Calculated properties

RbScO2 (I-42d, No. 122) by LDA -> harmonic average of the effective mass of holes over crystal directions 1.911 m_0
Cd2GeAs4 (Pnma), Cu substituting for Cd, 1 in 8 by PET-OMAD-S+D3(BJ) (machine-learned potential) -> energy of substitution 0.45 eV
chalcopyrite AgGaTe2, point defect Lu_Ag, 1 in 8 by r2SCAN+SOC (remark: doubtful) -> energy of substitution -0.37 eV
Yb2SnGe2 (P4/mbm), Al substituting for Ge, 1 in 12 by PBEsol -> energy of substitution 0.66 eV
V, (111)-cut slab, about 8 Å thick, with W for the outermost V by r2SCAN -> calculated band gap Eg 0.00 eV
MnAu6CdAg (Cm, No. 8) by SOGGA (remark: doubtful: it includes the strain energy of another functional's geometry) -> enthalpy of formation -0.09 eV per atom
ordered Sn0.5Si3.5C (Cm, No. 8), point defect V_Si[0] (site 4 of 7), 30-atom cell, from the pure elements by optB88-vdW (remark: doubtful: it includes the strain energy of another functional's geometry) -> energy of formation 3.36 eV
Zn3GaAlN4 (Cc, No. 9), point defect V_Ga[0], 36-atom cell, from the pure elements by HSE06 (remark: doubtful: it includes the strain energy of another functional's geometry) -> energy of formation 6.81 eV